| formula | symmetry | case | method | remark | result |
|---|---|---|---|---|---|
| diamond (carbon) | - | Fe_C defect, charge +1, spin 1/2, about D2d symmetry, nucleus: C with 4 C at 1.54 Å, 3.56 Å from the atom with the most spin, mean of 4 alike | PBEsol on HSE06 geometries | not a gapped ground state in this method | ¹³C isotropic hyperfine parameter a_iso 0.01 MHz; axial component b of the carbon-13 hyperfine tensor (A∥ = a + 2b) 0.30 MHz; N↑ − N↓ in the atom's Voronoi cell 0.001 electrons |
| 4H-silicon carbide | P6_3mc, #186 | pair made of a Mg-for-Si substitution and a vanadium-for-Si substitution, 4H polytype, charge 0, spin 1/2, on the hexagonal site of Si and the quasi-cubic site of Si, about C1 symmetry, nucleus: C with 3 Si at 1.82 to 1.83 Å and 1 Mg at 2.08 Å, 3.43 Å from the atom with the most spin | HSE | - | ¹³C isotropic hyperfine parameter a_iso 16.3 MHz; axial component b of the carbon-13 hyperfine tensor (A∥ = a + 2b) 15.5 MHz; N↑ − N↓ in the atom's Voronoi cell 0.151 electrons; Ns↑ − Ns↓ in the atom's PAW sphere 0.005 electrons; net p-electron spin within the atom's projector augmented-wave sphere 0.086 electrons |